Calculated properties

According to r2SCAN+SOC, Ta5W2 in C2/m (-1% biaxial strain in the (001) plane) has a density of states within about 0.2 eV of the Fermi level of 0.888 states/eV per atom. At the MACE-MPA-0 (machine-learned potential) level, TiCu3Al8 in C222 (external pressure of 12 GPa) shows a volume of 14 Å³/atom.